Computed values

trigonal Fe₇Ni₂ (space group P3̄m1) was studied in DFT (r2SCAN), where its imaginary dielectric function ε2 (interband only) at 0.5 eV equals 31, its imaginary dielectric function ε2 (interband only) at 0.75 eV equals 30, its imaginary dielectric function ε2 (interband only) at 1 eV equals 31, its imaginary dielectric function ε2 (interband only) at 1.25 eV equals 30, its imaginary dielectric function ε2 (interband only) at 1.5 eV equals 25 and its imaginary dielectric function ε2 (interband only) at 2 eV equals 18.